DFT results

Formula	System	Functional	Remark	Gallium-71 quadrupolar coupling C_Q [MHz]
amorphous phase of InGaZnO4 (3 K/ps quench)	Ga atom (bonded to 4 O; 2.45 Å from the defect) at interstitial H (charge -1; as a hydroxyl; nearest metals Ga at 2.4 Å, Ga at 2.5 Å, Zn at 2.5 Å, Ga at 2.8 Å and In at 2.8 Å)	LAK on r2SCAN geometries	such values missed their lab check; a learned potential made the glass; the structure isn't a minimum in HSE06; metals trap two of the electrons, and in HSE06 such forms are almost never as stable as charge +1; includes a lasting rearrangement of the glass; the sign means little, as η is near 1	25.1